Calculated properties

PBEsol+U+SOC gives Cr2AsPS8 [Cm] (remark: doubtful: it includes the strain energy of another functional's geometry) an alloy formation enthalpy from the C2/m parent compounds CrPS₄ and CrAsS₄ of 2.300 meV per atom.